Calculated properties

Calculations on Rb3Po4O12 in Im-3m with DFT (r2SCAN) yield a heat of formation of -1.04 eV/atom.
Calculations on monoclinic SiO2 in P2_1, No. 4 with DFT (r2SCAN) yield a heat of formation of -3.01 eV/atom. As measured, SiO2 (phase not stated) has a formation enthalpy of -3.147 eV/atom (298 K).